Simulation summary

ferroelectric orthorhombic zirconia by r2SCAN+rVV10 -> E_f -3.79 eV atom⁻¹ [measured: ZrO2 (phase not stated): formation enthalpy -1100.6 kJ/mol (298 K)]
NbAl₃Sr₃Si₂O₁₄ (P321) by r2SCAN0 -> E_f -3.34 eV atom⁻¹
CrF3 (R-3c) by r2SCAN -> E_f -3.10 eV atom⁻¹ [measured: formation enthalpy -265.2 kcal/mol (298 K)]
Ca3Ac2Si4 (P21/c) by r2SCAN -> E_f -0.69 eV atom⁻¹
CoY₃ (Pnma) by r2SCAN -> E_f -0.03 eV atom⁻¹
PtAgO₂ (P2/m) by r2SCAN -> E_f -0.45 eV atom⁻¹
Sc₂CI₂ (R3̄m) by HSE06+D3 -> E_f -1.13 eV atom⁻¹
Co3Sn7 (Im-3m) by r2SCAN -> E_f 0.12 eV atom⁻¹
GaHf₃N (Cmcm) by r2SCAN -> E_f -1.15 eV atom⁻¹
In₂Cu₂SeS₃ (C2) by r2SCAN -> E_f -0.62 eV atom⁻¹
Nd2Pt8Si (Amm2) by r2SCAN -> E_f -0.99 eV atom⁻¹
Sn₅Ga₂La₄ (C2/m) by r2SCAN -> E_f -0.62 eV atom⁻¹
YVO₈Se₂ (P2₁/c) by HSE06 -> E_f -1.91 eV atom⁻¹
MgAg₂SiTe₄ (I4̄) by r2SCAN -> E_f -0.34 eV atom⁻¹
Hf6CN2 (P-31m) by r2SCAN -> E_f -1.07 eV atom⁻¹
brizziite (sodium antimonate) by r2SCAN -> E_f -1.79 eV atom⁻¹